1. a-InGaZnO₄ (low density, 5.53 g/cc), O atom (bonded to 4 In; 3.35 Å from the defect) at an O vacancy holding one H (charge -1; as H on metal; the missing O was bonded to 2 In and 1 Zn; nearest metals In at 2.0 Å, In at 2.1 Å, Zn at 2.7 Å, Zn at 3.5 Å and In at 3.6 Å): HSE06 on r2SCAN geometries (remark: such values missed their lab check; a learned potential made the glass; it may ionize in a larger cell; metals trap two of the electrons, and in HSE06 such forms are almost never as stable as charge +1) ¹⁷O quadrupole coupling C_Q (eQV_zz/h) 2.68 MHz